Calculated properties

We ran r2SCAN+rVV10 on Hf2SnTe2 (space group R-3m, no. 166) and found that its mass density is 8.70 g/cm3, its E_hull (compound itself excluded from the hull) is 95 meV atom⁻¹, its energy of cohesion is 5.04 eV per atom and its electronic DOS g(EF) is 0.25 per eV per atom.
We ran r2SCAN on LiMgPtGe (space group F-43m) and found that its average volume per atom is 14.9 A^3/atom.
When NaNdTi2O6 (space group Pmc21) is calculated with r2SCAN, the mass density is 5.22 g/cm3 and the E_hull (compound itself excluded from the hull) is -26 meV atom⁻¹.
We ran r2SCAN on BaTb2O4 (space group Pnma) and found that its average volume per atom is 15.8 A^3/atom.
When iron selenide (space group P4/nmm, no. 129) is calculated with r2SCAN, the computed energy gap is 0.71 eV.
We ran r2SCAN on CaAgBi (space group P-62m, no. 189) and found that its total magnetic moment per atom is 0.00 μ_B/atom.
When Re8RuAl2Si3 (space group P4/mmm, no. 123) is calculated with time-dependent r2SCAN, the energy loss at the strongest EEL peak by time-dependent density functional theory is 26.0 eV.
When beryllium diboride (space group P63/mmc, no. 194) is calculated with r2SCAN, the total magnetic moment per atom is 0.00 μ_B/atom.
We ran r2SCAN+rVV10 on Nb3Mo3Al2 (space group R32, no. 155) and found that its formation energy from the elements is -0.25 eV per atom.
We ran r2SCAN on Li4ThGe2 (space group R-3m, no. 166) and found that its formation energy from the elements is -0.55 eV per atom.
We ran r2SCAN+rVV10 on AuPH2 (space group P41, no. 76) and found that its computed minimum direct band gap is 1.63 eV.
We ran HSE06 on IrPS (space group Pca21, no. 29) and found that its computed energy gap is 2.56 eV.
When HgNbVO6 (space group Cm, no. 8) is calculated with r2SCAN, of the electrons alone, the optical birefringence is 0.103 and the refractive index n is 2.308.
We ran r2SCAN on MnBe2Al2 (space group P-1) and found that its total magnetic moment per atom is 0.00 μ_B/atom.
We ran r2SCAN+rVV10 on Cs2BaO2 (space group Pbcn, no. 60) and found that its computed Kane parameter Ep for the transition across the lowest direct bandgap is 0.00 eV.
When LiBeB2N3 (space group C2) is calculated with at 0 K, PBE, the maximum clamped Pockels coefficient r^S is 6.84 pm/V, the highest clamped EO figure of merit n³r is 60.5 pm/V and the highest ratio of constant-strain n³r to relative permittivity along the field is 7.17 pm/V.
When TlGeI2Cl (space group Pm) is calculated with HSE06, the computed energy gap is 2.47 eV.
We ran Boltzmann equation in PET-MAD (on a structure that the potential relaxed and DFT didn't) on KNaRh2O4 (space group P2/m, no. 10) (temperature: 300) and found that its phonon MFP at 50% of cumulative κL at room temperature from the Boltzmann transport equation with an MLIP is 29.5 nm.
We ran r2SCAN on Ni2Be4P (space group P4/mmm, no. 123) and found that its total magnetic moment per atom is 0.00 μ_B/atom.
When CdClF (space group P4/nmm, no. 129) is calculated with rev-vdW-DF2, the mass density is 5.73 g/cm3 and the E_hull (compound itself excluded from the hull) is 77 meV atom⁻¹.
When Th2Zn (space group I4/mcm, no. 140) is calculated with LDA, the formation energy from the elements is -0.13 eV per atom.
When RhHg2 (space group P4/mmm) is calculated with PBE, the mass density is 12.70 g/cm3, the E_hull (compound itself excluded from the hull) is -17 meV atom⁻¹, the energy of cohesion is 2.04 eV per atom and the electronic DOS g(EF) is 0.35 per eV per atom.
We ran r2SCAN on LiUSiO5 (space group P21/c, no. 14) and found that its average volume per atom is 13.9 A^3/atom.
When Li5ZrTaO7 (space group C2/m, no. 12) is calculated with HSE06, the computed minimum direct band gap is 5.43 eV and the mass density is 5.06 g/cm3.